Compound, Symmetry, Functional, Bulk elastic modulus [GPa], measured
La3Si, Cmcm, r2SCAN meta-GGA, 34, -
Pt3Fe2W, P4/mmm, r2SCAN meta-GGA, 242, -
MgZn2BeO4, I-42m, r2SCAN meta-GGA, 158, -
yuanjiangite (SnAu), -, r2SCAN meta-GGA, 86, -
GdBa2Cl7, P21/c, r2SCAN+rVV10, 36, -
AlGa3Zn4La2, P-4m2, r2SCAN meta-GGA, 80, -
C16H38Br2N2O2, P-1, r2SCAN+rVV10, 14, -
PdNi2MnN, P4/mmm, r2SCAN meta-GGA, 197, -
Sn2Zn2Sc, Cmcm, r2SCAN meta-GGA, 76, -
TaTi4B6, Cmmm, r2SCAN meta-GGA, 240, -
MoSr3N4, Pmn21, r2SCAN meta-GGA, 76, -
La2SeF4, P42/mnm, r2SCAN meta-GGA, 96, -
C13H9BF2N2S, Cc, r2SCAN+rVV10, 11, -
Zr3Sc2CaN6, C2/m, r2SCAN meta-GGA, 214, -
MgRuIr2, P4/mmm, r2SCAN meta-GGA, 225, -
strontium disilicide, P-3m1, r2SCAN meta-GGA, 60, "SrSi2 (SrSi2 type, P4332): bulk modulus = 50.3 GPa"